When Si substituting for C in Zr2CSn MAX phase (1 of 8 replaced) is calculated with PBEsol (remark: doubtful: it includes the strain energy of another functional's geometry), the substitution energy is 2.22 eV. We ran PBEsol on In substituting for Sn in Cs4Au7Sn2 in R-3m (1 in 4) and found that its substitution energy is 0.29 eV. When Mn substituting for Ti (site 2 of 2) in C1 Hf1 N2 Ti2 in No. 44 (1 of 10 replaced) is calculated with PBEsol, the substitution energy is 3.48 eV. We ran r2SCAN on Nb substituting for Zr in Hf1 O6 S2 Sn1 Zr2 in No. 42 (1 of 4 replaced) (remark: doubtful: it includes the strain energy of another functional's geometry) and found that its substitution energy is 3.19 eV. We ran r2SCAN on Si substituting for Al (next to 8 Al and 4 Cu) in Al3 Cu1 in No. 12 (1 of 27 replaced) (remark: doubtful: it includes the strain energy of another functional's geometry) and found that its substitution energy is 0.60 eV. When Si substituting for As (site 2 of 3) in Al1 As6 Ga2 In3 in No. 115 (1 of 12 replaced) is calculated with LDA, the substitution energy is 1.37 eV. We ran PBEsol on Pb substituting for Ir in Ge1 Ir1 La1 in No. 109 (1 of 10 replaced) and found that its substitution energy is 1.14 eV. When As substituting for Se (site 2 of 5) in ordered MoSe1.25Te0.75 in No. 156 (1 of 15 replaced) is calculated with PBEsol (remark: doubtful: it includes the strain energy of another functional's geometry), the substitution energy is 1.32 eV. We ran r2SCAN on Sn substituting for Si (site 2 of 3) in Ge3Si3N8 in Pm (1 in 6) (remark: doubtful: it includes the strain energy of another functional's geometry) and found that its substitution energy is 4.15 eV. When Au substituting for Cd in chalcopyrite CdSnSb2 (+0.75% biaxial strain in the (001) plane, 1/8 doping) is calculated with PBEsol, the substitution energy is 0.26 eV. We ran PBEsol on Sb substituting for Te (site 2 of 2) in ordered MgS0.75Te0.25 in No. 6 (1 of 4 replaced) and found that its substitution energy is 2.07 eV. When Pb substituting for In in InNa3O2 in Pmmm (1 in 4) is calculated with r2SCAN, the substitution energy is -0.08 eV.